ordered CsAcSe$_{0.5}$S$_{1.5}$ in Pm
functional: DFT (PBEsol)
ε(0): 12.4

PbCd$_3$S$_4$ in I$\bar{4}$2m
functional: DFT (PBEsol)
ε(0): 10.9

ordered CsCaSb$_{0.25}$P$_{0.25}$As$_{0.5}$ in I4mm
functional: r2SCAN meta-GGA
ε(0): 11.9

ordered Ba$_{0.5}$Sr$_{0.5}$ScSe$_3$ in Cm
functional: r2SCAN meta-GGA
ε(0): 15.1

Rb$_2$SeBr$_4$ in I4/mmm, -1% biaxial strain in the (110) plane
functional: r2SCAN meta-GGA
ε(0): 6.6

AgSc$_2$AsSe$_2$ in I$\bar{4}$m2, +3% uniaxial strain along [100], other dimensions held
functional: DFT (PBEsol)
ε(0): 11.4

CsHF in C2/m, at 1.5 GPa
functional: r2SCAN meta-GGA
ε(0): 5.5

ordered CdBeS$_{1.5}$Se$_{0.5}$ in R3m
functional: r2SCAN meta-GGA
ε(0): 9.1

AlSiP in Cm
functional: DFT (PBEsol)
remark: doubtful
ε(0): 11.7

Li4BaAs2 in R-3m
functional: DFT (PBEsol)
remark: doubtful
ε(0): 20.1

La$_4$N$_2$Te$_3$ in C2/c
functional: DFT (PBEsol)
remark: doubtful
ε(0): 20.4

Al5P2AsN2 in I-4m2
functional: DFT (PBEsol)
ε(0): 12.8

Mg2AlIn3Se8 in R-3m
functional: r2SCAN meta-GGA
ε(0): 12.6

KNa$_2$PO$_3$S in Cm, -1.5% biaxial strain in the (001) plane
functional: DFT (PBEsol)
ε(0): 6.9

ordered Sn$_{0.75}$Ge$_{0.25}$O$_2$ in Immm
functional: DFT (PBEsol)
remark: doubtful
ε(0): 13.9

barium dioxide in Cmcm, -1.2% uniaxial strain along [010]
functional: DFT (PBEsol)
ε(0): 8.4
observed: unstrained BaO2 (C11, I4/mmm): static permittivity = 10.7 (at 2 MHz)